Calculations on a C atom (in CH3; bonded to 3 H, and to Ir of the surface) of the adsorbed product of the step OMe* → O* + CH3* (earlier: OMe is adsorbed alone) on clean Ir(111) (adsorbate coverage of 0.98 per nm²) with RPBE ΔSCF on r²SCAN+rVV10 geometries (remark: the product may have lower forms) yield a binding energy of the C 1s photoemission line (zero at the Fermi level, calibrated using one measured line) of 282.60 eV.
With r²SCAN+rVV10, we obtain for the reaction Ta-O + HCl → Ta-Cl + H-O of one molecule with one Ta-O bond in amorphous Ta2O5 (at one 1.93 Å bond picked as typical, with the attacked Ta bonded to 5 O, and the leaving O to 2 Ta at an angle of 135° to the bond) (remark: this method missed its lab check on reaction energies; a learned potential made the glass; other bonds change too; the search is unsure in glasses with a metal; the molecule falls apart with no barrier; the attacked bond doesn't fully break) a Gibbs energy of reaction ΔrG (25 °C, all partial pressures 1 bar) of 1.82 eV, a Gibbs energy of reaction ΔrG (400 °C, all partial pressures 1 bar) of 2.43 eV and a Gibbs energy of reaction ΔrG (900 °C, all partial pressures 1 bar) of 3.21 eV.